Calculated properties

When ScMgYS4 in Imma, #74 is calculated with r²SCAN, the calculated density is 2.94 g/cm3, the formation energy with respect to competing phases is 16 meV/atom and the cohesive energy E_c is 5.21 eV per atom.
When BeCdZn2P4 in Pc is calculated with r²SCAN, the calculated density is 4.53 g/cm3, the formation energy with respect to competing phases is 133 meV/atom and the cohesive energy E_c is 2.84 eV per atom.
We ran r²SCAN on CuHfSi in I4/mmm, #139 and found that its calculated density is 9.89 g/cm3, its formation energy with respect to competing phases is -38 meV/atom, its cohesive energy E_c is 5.62 eV per atom and its DOS at E_F is 0.28 per eV per atom.
When TaBiBa2O6 in R-3, #148 is calculated with r²SCAN, the calculated density is 8.00 g/cm3, the formation energy with respect to competing phases is 10 meV/atom and the cohesive energy E_c is 5.91 eV per atom.
When Pr10K12Se3S20 in P2, #3 is calculated with r²SCAN+rVV10, the calculated density is 3.61 g/cm3 and the formation energy with respect to competing phases is 7 meV/atom.
When SnPbZn10 in I41/amd, #141 is calculated with r²SCAN, the calculated density is 7.87 g/cm3, the formation energy with respect to competing phases is 81 meV/atom, the cohesive energy E_c is 1.64 eV per atom and the DOS at E_F is 0.30 per eV per atom.
When MgFeGeP3O12 in R3c, #161 is calculated with r²SCAN+U, the calculated density is 3.48 g/cm3 and the formation energy with respect to competing phases is 28 meV/atom.
When Sn3Ge in P-4m2 is calculated with r²SCAN, the calculated density is 5.55 g/cm3, the formation energy with respect to competing phases is 38 meV/atom and the DOS at E_F is 0.04 per eV per atom.
When Ga2InN3 in Cmc21, #36 is calculated with r²SCAN+rVV10, the calculated density is 6.55 g/cm3, the formation energy with respect to competing phases is 10 meV/atom and the cohesive energy E_c is 4.37 eV per atom.
When ZnGaSnAs3 in P2221 is calculated with r²SCAN+rVV10, the calculated density is 5.49 g/cm3, the formation energy with respect to competing phases is 5 meV/atom and the cohesive energy E_c is 3.19 eV per atom.
When MoO3 (Pnma) is measured, the density is 4.69 g/cm³ (298 K). We ran r²SCAN+U on MoO3 in Pmc21, #26 and found that its calculated density is 4.39 g/cm3 and its formation energy with respect to competing phases is 15 meV/atom.
We ran r²SCAN+rVV10 on CsAu4 in P-6m2 and found that its calculated density is 9.25 g/cm3, its formation energy with respect to competing phases is 98 meV/atom, its cohesive energy E_c is 3.25 eV per atom and its DOS at E_F is 0.27 per eV per atom.
When Cr3VO6 in R-3 is calculated with r²SCAN+U+rVV10, the calculated density is 5.16 g/cm3 and the formation energy with respect to competing phases is 1 meV/atom.
When CuNaO in C2/m, #12 is calculated with r²SCAN, the calculated density is 3.43 g/cm3 and the cohesive energy E_c is 3.64 eV per atom.
We ran r²SCAN+rVV10 on Th3P4-type Th3As4 and found that its calculated density is 9.45 g/cm3 and its cohesive energy E_c is 6.01 eV per atom.
We ran r²SCAN+rVV10 on ZnAlSbTe in R3m and found that its calculated density is 4.94 g/cm3, its formation energy with respect to competing phases is 9 meV/atom and its cohesive energy E_c is 3.04 eV per atom.
We ran r²SCAN on monoclinic LaTaO4 in P21/c and found that its calculated density is 7.78 g/cm3, its formation energy with respect to competing phases is -54 meV/atom and its cohesive energy E_c is 7.40 eV per atom.
Experiment gives ReCuO4 (phase not stated) a density of 5.7 g/cm³. We ran r²SCAN+U on ReCuO4 in I-4, #82 and found that its calculated density is 3.85 g/cm3 and its formation energy with respect to competing phases is 34 meV/atom.
When NOPF6 in P-1, #2 is calculated with r²SCAN+rVV10, the calculated density is 2.85 g/cm3, the formation energy with respect to competing phases is -46 meV/atom and the cohesive energy E_c is 3.98 eV per atom.
We ran r²SCAN+rVV10 on BiSbPo in P3m1, #156 and found that its calculated density is 8.63 g/cm3, its formation energy with respect to competing phases is 21 meV/atom, its cohesive energy E_c is 2.67 eV per atom and its DOS at E_F is 0.04 per eV per atom.
When NbSiB in Cmcm, #63 is calculated with r²SCAN, the calculated density is 6.18 g/cm3, the formation energy with respect to competing phases is 39 meV/atom and the DOS at E_F is 0.23 per eV per atom.
When RuSc3C4 in Immm, #71 (spin-paired calculation) is calculated with r²SCAN, the calculated density is 5.13 g/cm3, the cohesive energy E_c is 6.69 eV per atom and the DOS at E_F is 0.326 per eV per atom.
When Al2SbTe in P-3m1, #164 is calculated with r²SCAN+rVV10, the calculated density is 4.12 g/cm3, the formation energy with respect to competing phases is 47 meV/atom and the cohesive energy E_c is 3.49 eV per atom.
Experiment gives MgCr2O4 (Fd-3m) a density of 4.41 g/cm³ (spinel, X-ray density). When MgCr2O4 in Fd-3m is calculated with r²SCAN+U, the calculated density is 4.39 g/cm3 and the formation energy with respect to competing phases is -54 meV/atom.